crystal & space group & case & functional & remark & result \\
\hline
Si• with Ge, O and Si back bonds near the interface of HfO$_2$/SiO$_2$ on Si$_{0.75}$Ge$_{0.25}$(001) coherently strained to Si & - & 0.6 Å into the Si0.75Ge0.25 from interface 1, the upper (001) face of Si0.75Ge0.25 against SiO2, total charge 0, reaction: Si-H + HF → Si-F + H2 & HISS & one path at one site in one model; more than one step, with one saddle converged; not checked against measurements & energy of the transition state with respect to a lone neutral passivated site and a free HF molecule 1.49 eV \\
beta-trisilicon tetranitride & P6$_3$/m, #176 & complex of Si-site B and N-site C ($\mathrm{B_{Si}}$–$\mathrm{C_{N}}$), charge +1, spin 1/2, on the N site with 3 Si at a mean 1.73 Å, about C1 symmetry, nucleus: Si with 4 N at 1.70 to 1.91 Å, 2.71 Å from the atom with the most spin & PBEsol on HSE06 geometries & - & net unpaired spin inside the atomic Voronoi polyhedron 0.012 electrons \\
interstitial H in a non-crystalline In-Ga-Zn mixed oxide (In:Ga:Zn = 1:4:1 by moles of metal) & - & - & HSE06 (relaxed in HSE06) & a learned potential made the glass; not checked against measurements; the RPA puts such levels lower in energy & σ[ε(+1/-1)] across samples (lowest-energy site for each q, only the hydride for q = -1) 0.19 eV \\
dissociation of adsorbed Ti(NH$_3$)Br$_3$ into adsorbed Ti(NH$_3$)Br$_2$ and Br on the N/Ti-terminated TiN(100) surface & - & - & r²SCAN+rVV10//rev-vdW-DF2 & this method puts whole depositions too far uphill & reaction energy relative to isolated adsorbed species, without coadsorbate interactions 0.76 eV \\
wz-GaN with a cation-site Sc concentration of 41.7% & - & (0001) film at +3% biaxial strain, one quasi-random Ga28Sc20N48 cell & r²SCAN+rVV10 & not checked against measurements & k$_t$^2 34.2 % \\
porous organosilicate glass (SiCOH) with two methyl groups to three Si (modelled as Si27C18O45H54) & - & reaction Si-O + HF → Si-F + H-O of one molecule with one Si-O bond, at one 1.63 Å bond picked for a low product, with the attacked Si bonded to 3 O and 1 C, and the leaving O to 2 Si at an angle of 138° to the bond & r²SCAN+rVV10 & not checked against measurements; the glass is a bond-switching model & insertion energy of the intact molecule from the gas phase to a site beside the bond in the empty glass -0.38 eV \\
reaction 3 Al(CH3CH(CH2)CH3)3(g) + Ir(CH2CHCH2)(CO)3(g) → IrAl3(s) + 9 CH3C(CH2)CH3(g) + 3/2 C2H2(g) + 3 CO(g) + 11/2 H2(g) & - & - & rev-vdW-DF2 & this method missed its lab check, putting depositions too far uphill & reaction energy from total electronic energies 8.93 eV; free energy of reaction, ΔG$_r$, at 200 °C and a partial pressure of 1 bar for each gas -3.15 eV; free energy of reaction, ΔG$_r$, at 300 °C and a partial pressure of 1 bar for each gas -5.30 eV; free energy of reaction, ΔG$_r$, at 400 °C and a partial pressure of 1 bar for each gas -7.46 eV \\
SiHF$_3$ on Ni-terminated delta-Ni$_2$Si(100) (axes b < a < c) & - & - & optB88-vdW//rev-vdW-DF2 & the same calculation in rev-vdW-DF2 missed its lab check; some starts fell apart, so it may be short-lived & ΔE$_{ads}$ (negative for stable adsorption) -0.99 eV; formation energy referenced to gas-phase HF, SiH$_4$ and H$_2$ -5.06 eV \\
thermal-mode ALD of Mo$_3$Si, step 1 MoF$_6$, step 2 Si$_2$Cl$_6$, step 3 H$_2$, on the Si-terminated Mo$_3$Si(110) growth surface & - & doses: 10 Pa for 2 s then 100 Pa for 10 s then 100 Pa for 10 s, with 5 s purges & a mean-field microkinetic model on optB88-vdW//rev-vdW-DF2 (worse than guessing on published processes) & this model missed its lab check; saturation is unsure, as dense layers rebuild the surface; self-limited growth, off the film's composition & net Mo gain per ALD cycle at a substrate temperature of 300 °C 0.22 atoms/nm²; net Si gain per ALD cycle at a substrate temperature of 300 °C 0.00 atoms/nm²; net Mo gain per ALD cycle at a substrate temperature of 400 °C 1.3 atoms/nm²; net Si gain per ALD cycle at a substrate temperature of 400 °C 0.00 atoms/nm² \\
amorphous oxide with a metal composition of In:Ga:Zn = 2:2:1 & - & O atom (bonded to 1 In, 1 Ga and 1 Zn; 3.72 Å from the defect) at interstitial H (charge -1; as a hydroxyl; nearest metals Zn at 2.6 Å, In at 2.7 Å, In at 2.8 Å, In at 3.0 Å and Ga at 3.2 Å) & r2SCAN meta-GGA & such values missed their lab check; a learned potential made the glass; metals trap two of the electrons, and in HSE06 such forms are almost never as stable as charge +1; includes a lasting rearrangement of the glass; the sign means little, as η is near 1 & ¹⁷O quadrupolar coupling constant C_Q 5.29 MHz; η$_Q$ 0.90 \\
wz-AlN with a cation-site Y concentration of 8.33% & - & (0001) film at +2% biaxial strain, one quasi-random Al44Y4N48 cell & DFT (PBEsol) & the same calculation in r2SCAN+rVV10 missed its lab check & k$_t$^2 16.0 % \\
reaction CoCp2* → Co(cyclo[CCHCHCHCH])(Cp)* + H* on Al/Co-terminated CoAl(110) & - & - & rev-vdW-DF2 & this method missed its lab check; the program warned about an electronic state & activation energy (E$_a$) relative to the adsorbed reactant state 0.08 eV \\
BN/IrSi(011), Si-terminated, axes b < a < c & - & - & r²SCAN+rVV10//rev-vdW-DF2 & the same calculation in rev-vdW-DF2 missed its lab check & formation energy referenced to gas-phase BH$_3$, NH$_3$ and H$_2$ -0.74 eV \\
the Al vacancy on Al-terminated I4/mmm Al4Ca(112) & - & ideal cut, lowest-energy termination & r2SCAN meta-GGA & not checked against measurements; a lower path may exist; uses lower magnetic states in which it wasn't relaxed & hop-rate prefactor across [-110] (Vineyard, harmonic approximation) 120 THz; magnitude of the imaginary mode frequency at the saddle point for the hop across [-110] 2.7 THz \\
random zinc-blende GaAs0.5Sb0.5 alloy & - & - & r2SCAN meta-GGA & - & mean QTAIM (Bader) charge of Ga 0.57 e; mean QTAIM (Bader) charge of Sb -0.40 e; mean QTAIM (Bader) charge of As -0.74 e \\
clean C54-TiSi$_2$(001) & - & reaction C4H7O* → C3H7* + CO* at a full inhibitor layer of butanal (bound by butanal → C4H7O* + H*; 3.8 per nm²), 1.57 nm² cell & r²SCAN+rVV10 & this method missed its lab check on layers' densities and losses; the products may lie far above their lowest places; the slab has a lower form & ΔE$_{rxn}$ to the adsorbed products 1.34 eV \\
the gas-phase dissociation ReO3F⁻ → ReO3⁻ + F & - & - & ωB97M-V//ωB97X-D3(BJ) & not checked against measurements & D(0 K) 3.67 eV \\
Ta single atom on free-standing 1H-phase MoS$_2$ monolayer with one Re dopant occupying one Mo site & - & - & HSE06+rVV10 on r²SCAN+rVV10 geometries & not checked against measurements & through-plane migration barrier across the sheet from the landing site 2.31 eV \\
amorphous oxide with a metal composition of In:Ga:Zn = 2:1:2 & - & O atom (bonded to 2 In, 1 Ga and 1 Zn; to 2 In and 1 Ga without the defect; 1.72 Å from the defect) at interstitial H (charge -1; as a hydroxyl; nearest metals Ga at 2.3 Å, In at 2.4 Å, In at 2.6 Å, Zn at 2.7 Å and In at 2.9 Å) & HSE06 on r²SCAN geometries & such values missed their lab check; a learned potential made the glass; metals trap two of the electrons, and in HSE06 such forms are almost never as stable as charge +1 & ¹⁷O quadrupolar coupling constant C_Q -4.01 MHz \\
vacant O site near the boundary between non-crystalline Al$_2$O$_3$ and non-crystalline InGaZnO$_4$ & - & 1.6 Å into the amorphous InGaZnO4 from interface 2, total charge +2, reaction: H in the O vacancy + H on a nearby anion → the vacancy + H2 & HISS & one path at one site in one model; the products have a lower arrangement; not checked against measurements & energy of the transition state relative to the final state 0.31 eV \\
AlN (aluminium nitride) & P6$_3$mc, #186 & Sc_Al at the inversion domain boundary with the IDB* structure on the (10-10) plane, charge 0 & HSE06 on r²SCAN geometries & not checked against measurements & segregation energy at the site closest to the fault plane (negative = bound) -0.074 eV \\
SiH(NMe2)3 adsorbed on bare monoclinic HfO2(-111) & - & coverage 0.76 per nm², intact & r²SCAN+rVV10 & not checked against measurements & binding energy to the surface (negative if bound) -2.04 eV \\
gas-phase dissociative electron attachment e⁻ + HfCpH2 → HfH2⁻ + Cp & - & - & CCSD(T)//ωB97X-D3(BJ) & not checked against measurements & thermochemical reaction threshold ΔE(0 K) 4.12 eV \\
α-gallium mononitride & - & interstitial Ti ($\mathrm{Ti_{i}}$), in the lowest form on its migration path & HSE06 hybrid DFT & not checked against measurements & relaxation volume ΔV$_{rel}$ of the +3 charge state, Fermi energy at the valence band edge 16.4 Å³; charge-state +3 relaxation volume, Fermi level pinned to the conduction band edge 34.7 Å³ \\